Formula & Symmetry & System & Method & Remark & Result \\
\hline
O-terminated TiN(111) (1 ML of O on the sites of the next N layer, with H on one third of the O atoms) & - & F atom (bonded to B; accepting an H bond from O; one of 3 alike) of intact adsorbed BF3, adsorbed at an areal density of 1.08/nm² & PBEsol ΔSCF on r2SCAN+rVV10 geometries & its lab check passed, but had no case like this; an idealized termination & F 1s BE (vs. EF, one-point calibration to experiment) 686.16 eV \\
fluorinated wurtzite ZnO(10-10), with 11.9 F per nm² & - & band of the antisymmetric Zn-F stretch of F bonded to two Zn (mixed with the antisymmetric Zn-O stretch of O bonded to four Zn; the lower in wavenumber of 2 such; 4 modes per cell), lateral cell size 1.3 nm² & r2SCAN+rVV10 & not checked against measurements; less sure, as it couples to atoms that were held & IIR per cell (E ⊥ surface) 3.3 km/mol \\
the reaction Ti(N(CH3)2)* + H* → Ti* + HN(CH3)2* on Si-terminated TiSi(210) (axes b < c < a) & - & - & optB88-vdW//rev-vdW-DF2 & this method puts whole depositions too far uphill & ΔrE for separately adsorbed species 0.57 eV \\
the gas-phase reaction AsF2 → AsF + F & - & - & a collision-limit estimate on r2SCAN-D4//PBE0-D3(BJ) & not checked against measurements & log₁₀ of the upper-bound high-pressure-limit rate coefficient in s⁻¹ at 200 °C -33.3; log₁₀ of the upper-bound high-pressure-limit rate coefficient in s⁻¹ at 300 °C -24.7; log₁₀ of the upper-bound high-pressure-limit rate coefficient in s⁻¹ at 400 °C -18.6 \\
bare a-InGaZnO4 & - & C atom (in C2H5S; bonded to 3 H and C) of reacted EtSH (split into C2H5S (on Zn) and H (on O)), adsorbed at an areal density of 0.86/nm² & PBEsol ΔSCF on r2SCAN+rVV10 geometries & not checked against measurements; one small patch, and a learned potential made the glass; other products may be lower & C 1s core-level shift vs. C bonded to 3 H and C in gaseous EtSH -0.26 eV \\
wurtzite AlN with Mg on 12.5% of the cation sites and Zr on 12.5% of the cation sites, with the dopants filling adjacent basal planes in turn & - & stress-free, Al36Mg6Zr6N48 cell & r2SCAN+rVV10 & - & average Born effective charge of N perpendicular to the c axis -2.65 e; Z*33(N), mean, with axis 3 along c -2.75 e \\
the gas-phase dissociative ionization e⁻ + Hf(EtCp)(NMe2) → Hf(EtCp)⁺ + NMe2 + 2 e⁻ & - & - & B2GP-PLYP-D3(BJ)//ωB97X-D3(BJ) & not checked against measurements; a ground state's spin is unsure & reaction threshold energy from thermochemistry at 0 K 9.77 eV \\
Si(110) surface with each topmost Si atom capped by one hydrogen atom & - & aniline adsorbed, lateral cell area: 1.25 nm² & transition-state theory on ωB97M-V//r2SCAN+rVV10 & not checked against measurements & Ea(molecular desorption, 250 °C) in the Arrhenius rate law 0.47 eV; base-10 logarithm of the rate constant for desorption of the intact molecule in s⁻¹ at 150 °C 10.9; base-10 logarithm of the rate constant for desorption of the intact molecule in s⁻¹ at 250 °C 12.0; base-10 logarithm of the rate constant for desorption of the intact molecule in s⁻¹ at 350 °C 12.7 \\
tetragonal P42/nmc ZrO2 containing 12.5 substitutional Si atoms per 100 cation sites (dopants successively filling adjacent cation sheets normal to the polar phase's [100] direction) & - & variable-cell relaxation to zero stress, Zr28Si4O64 supercell & r2SCAN & the same calculation in r2SCAN+rVV10 missed its lab check; the tetragonal cell is distorted, and is tetragonal only on average & mean static relative permittivity at constant strain 29.1; minimum principal value of the static relative permittivity tensor at fixed strain 19.0; intermediate principal static κ at fixed strain 32.8; maximum principal static dielectric constant, strain-clamped 35.6 \\
gas-phase dissociative electron attachment e⁻ + CH2=CMeCOOMe → CH3OCO + CH3CCH2⁻ & - & parent molecule: methyl methacrylate & B2GP-PLYP-D3(BJ)//ωB97X-D3(BJ) & not checked against measurements & reaction threshold energy from thermochemistry at 0 K 3.73 eV \\
formation of [Sn(HO2)2(OH)2(H2O)2] and H2O from [Sn(HO2)(OH)3(H2O)2] and H2O2 in aqueous solution & - & ligand, in any protonation state: peroxide & ωB97M-V/SMD//B3LYP-D4 with 12 explicit outer waters plus a DLPNO-CCSD(T) correction found without them & not checked against measurements, and ωB97M-V/SMD's mean absolute error on binding constants is 1.8 log units & logarithm of the equilibrium constant (log_10 K) at 25 °C -1.9 \\
gas-phase reaction Al(CH3CH(CH2)CH3)F2 → Al(CH3)F2 + CH3CHCH2 & - & - & ωB97M-V//PBE0-D3(BJ) & this method missed its lab check & ΔrH(298 K) 79.3 kJ/mol \\
gas-phase reaction InH2(OiPr) → InH + iPrOH & - & - & transition-state theory on PBE0-D3(BJ) & not checked against measurements & log10 of the first-order rate coefficient at the high-pressure limit, in s⁻¹, at 200 °C -5.7; log10 of the first-order rate coefficient at the high-pressure limit, in s⁻¹, at 300 °C -2.4; log10 of the first-order rate coefficient at the high-pressure limit, in s⁻¹, at 400 °C -0.1 \\
oxygen vacancy near the a-HfO2/a-InGaZnO4 interface & - & a-InGaZnO4 side, 6.4 Å from interface 1, local coordination 1 Ga + 2 In + 1 Zn & HSE06 & one site in one model; the defect moves or rebonds away from this site & integrated spin density in charge state +2 0.00 μ_B; minimum Ga-Zn distance across the vacancy (q = +2) 3.12 Å \\
Ba-doped tetragonal (P42/nmc) Hf0.5Zr0.5O2 with Ba on 6.25% of cation sites and compensating vacancies on 3.12% of O sites & - & σ = 0, single SQS configuration, Hf15Zr15Ba2O62 & r2SCAN+rVV10 & the tetragonal cell is distorted, and is tetragonal only on average & mass per unit volume 8.075 g cm⁻³; effective polar-mode frequency 217 cm^-1 \\
the aqueous cleavage of the Si-O bond of Si(OH)3-OSiF3 (a cluster model of SiO2) by HF2⁻ & - & 3 further explicit waters, etchant at 1 mol/L, associative path & ωB97M-V/SMD//B3LYP-D4 & this method missed its lab check; the change with temperature is unreliable & activation free energy at 80 °C (largest rise from the reactants or any earlier minimum) 39.5 kJ/mol; log10 of the Eyring rate constant per bond (s⁻¹) at 80 °C and 1 M etchant 7.0 \\
stack of monoclinic HfO2(010) between TiN(001) electrodes with 3.7 more O per nm² & - & - & HSE06 & one small model of the interface & Bader electron transfer from oxide to electrode per interface area -4.50 per nm² \\
amorphous oxide with a metal composition of In:Ga:Zn = 3:1:1 & - & In atom (with a share of the trapped electrons; neighbours O at 2.12, 2.16, 2.33 and 2.39 Å; nearest metal Ga at 2.64 Å; 2.3 Å from the defect) at an O vacancy holding one H (charge -1; as H on metal; the missing O was bonded to 2 In and 2 Zn; nearest metals Zn at 2.0 Å, In at 2.3 Å, In at 2.4 Å, Ga at 2.5 Å and Zn at 2.6 Å) & LAK ΔSCF on r2SCAN geometries & not checked against measurements; a learned potential made the glass; it may ionize in a larger cell; metals trap two of the electrons, and in HSE06 such forms are almost never as stable as charge +1; without the cell's charged background, about 0.2 eV higher per unit of positive charge & In 3d XPS binding energy shift vs. the mean over In atoms in the defect-free film -0.12 eV \\
dissociative attachment process e + BH2(SiH3) → H + BH(SiH3)⁻ in the gas phase & - & - & r2SCAN-D4//ωB97X-D3(BJ) & not checked against measurements & reaction threshold energy from thermochemistry at 0 K 2.90 eV \\
Pbca HfO2 with 6.25% Sn cation-site substitution and 1.56% uncompensated O-site vacancies & - & σ = 0, single SQS configuration, Hf30Sn2O63 & r2SCAN+rVV10 & - & volume per cation 32.91 Å³ \\
amorphous oxide with a metal composition of In:Ga:Zn = 2:1:1 & - & O atom (bonded to 3 In and 1 Ga; 2.87 Å from the defect) at an O vacancy holding one H (charge +1; as H on metal; the missing O was bonded to 1 In, 1 Ga and 1 Zn; nearest metals Ga at 1.8 Å, In at 2.3 Å, Zn at 2.6 Å, Ga at 3.3 Å and Zn at 3.5 Å) & HSE06 on r2SCAN geometries & such values missed their lab check; a learned potential made the glass & ¹⁷O quadrupole coupling constant (C_Q) 1.93 MHz \\
MoCo2B4 & Immm & r2SCAN structure, axes a < b < c & r2SCAN + spin-orbit coupling + Boltzmann transport with a constant mean free path & the same calculation in r2SCAN missed its lab check; a component's sign depends on the scattering that is assumed & ordinary Hall coefficient R0 at 295 K in a weak field parallel to a (negative for electron-like carriers) -1.07 ×10⁻¹⁰ m³/C; low-field ordinary Hall constant at 295 K for a field applied along the b direction (positive if hole-like) -2.01 ×10⁻¹⁰ m³/C; ordinary Hall coefficient R0 in the low-field limit (T = 295 K, H ∥ c, negative for electrons) -1.00 ×10⁻¹⁰ m³/C; low-field ordinary Hall constant at 295 K, averaged over field directions (positive if hole-like) -1.36 ×10⁻¹⁰ m³/C \\
amorphous SiO2 with 4.1 OH/nm² & - & reaction O-H* + Si(OH)(OtBu)3 → O-Si(OtBu)3* + H2O (Si(OH)(OtBu)3 = tris(tert-butoxy)(hydroxy)silane), 10 Pa gas pressure, 1.45 nm² cell & transition-state theory on rev-vdW-DF2//r2SCAN+rVV10 & this method missed its lab check on sticking probabilities; one patch of a glass that a learned potential made; the slab has a lower form; with estimated vibrations & log10[k(250 °C)/s⁻¹] for the adsorbed precursor state reacting -2.5 \\
gaseous BH(OH)2 & - & name: dihydroxyborane & ωB97M-V//ωB97X-D3(BJ) & not checked against measurements & IP_vert 12.28 eV; ionization energy (adiabatic) 11.15 eV \\